Calculated properties

When orthorhombic Cs5Rb4AuO (Cmcm) is calculated with r²SCAN, the mass per unit volume is 2.47 g/cm3, the decomposition energy ΔEd (compound minus competing phases) is 51 meV per atom, the E_coh per atom is 1.50 eV atom⁻¹ and the DOS at the Fermi level is 0.60 per eV per atom. We ran r2SCAN+rVV10 on Ca4SbBr5 (C2/m) and found that its atomic volume is 32.5 A^3/atom. We ran Boltzmann equation in r2SCAN on triclinic Cd2In3GaGe2N8 (P1) (temperature: 300) and found that its isotropic average of the lattice thermal conductivity at 300 K at the r2SCAN level is 28.1 W m⁻¹ K⁻¹, its smallest eigenvalue of the κL tensor at 300 K (r2SCAN-BTE) is 26.41 W m⁻¹ K⁻¹, its max-to-min anisotropy ratio of the phonon thermal conductivity at 300 K from r²SCAN BTE calculations is 1.11, its average relative linewidth ⟨Γ/ω⟩ at 300 K from the r2SCAN phonon Boltzmann equation is 0.51 % and its off-diagonal fraction κOD/κL at 300 K (BTE, r2SCAN) is 0.34 %. We ran r²SCAN on MgPtO3 (C2/m) and found that its mass per unit volume is 7.95 g/cm3, its decomposition energy ΔEd (compound minus competing phases) is 106 meV per atom and its E_coh per atom is 4.67 eV atom⁻¹.